{"compound": "zinc-blende GeSi", "space_group": "F-43m, no. 216", "system": "Ta replacing Si (TaSi)", "method": "HSE", "nearest-neighbour Ta–Si distance, charge state +1 [Å]": 2.55, "tantalum displacement from the lattice site in the +1 charge state [Å]": 2.17, "nearest-neighbour Ta–Si distance, charge state 0 [Å]": 2.52, "tantalum displacement from the lattice site in the 0 charge state [Å]": 2.23, "nearest-neighbour Ta–Si distance, charge state -1 [Å]": 2.45, "tantalum displacement from the lattice site in the -1 charge state [Å]": 2.27}